crystal; symmetry; theory; modulus of rigidity [GPa]; modulus of elasticity in tension [GPa]
ZnNi(BO3)2; R-3; r2SCAN+U; 91; 234
ZnInGeN3; C2221; r2SCAN+rVV10; 80; 207